First-principles data

formula  symmetry  case  method  remark  result
Sn2Si2Ge3C  Cm  (010) face, 3.9 Å film  PBE  doubtful  average DOS within approximately ±0.2 eV of the Fermi level 0.455 states/eV per atom
Ta2Ga3  P4/m  (100) face, 15.8 Å film  PBEsol  -  average DOS within approximately ±0.2 eV of the Fermi level 0.473 states/eV per atom
Pd (palladium)  -  slab cut parallel to the (001) plane, about 10 Å thick, with Au for the outermost Pd  PBE  -  average DOS within approximately ±0.2 eV of the Fermi level 1.281 states/eV per atom
Sc2Al  P63/mmc  (11-20) face, 9.8 Å film  LDA  -  average DOS within approximately ±0.2 eV of the Fermi level 1.268 states/eV per atom
δ-TaNi3  -  -  LDA  -  average DOS within approximately ±0.2 eV of the Fermi level 0.638 states/eV per atom
ordered Ta0.5Nb0.5C  C2/m  (100) face, 15.7 Å film  PBE  doubtful  average DOS within approximately ±0.2 eV of the Fermi level 0.365 states/eV per atom
ZrTiGe2Si2  C2  (100) face, 6.6 Å film  PBE  -  average DOS within approximately ±0.2 eV of the Fermi level 0.591 states/eV per atom
AuCu2  P-3m1  (11-20) face, 5.4 Å film  PBE+D3(BJ)  -  average DOS within approximately ±0.2 eV of the Fermi level 0.365 states/eV per atom
WC-type NbN  P-6m2  -  PBE  -  average DOS within approximately ±0.2 eV of the Fermi level 0.114 states/eV per atom
ReSSe  P-3m1  -  r²SCAN+rVV10  -  average DOS within approximately ±0.2 eV of the Fermi level 0.563 states/eV per atom
NiAs-type SnCu  P63/mmc  -  r2SCAN  -  average DOS within approximately ±0.2 eV of the Fermi level 0.312 states/eV per atom; average Fermi velocity 11.95 10⁵ m/s
AgCuNiSn  F-43m  -  PBE  -  average DOS within approximately ±0.2 eV of the Fermi level 0.416 states/eV per atom; average Fermi velocity 8.016 10⁵ m/s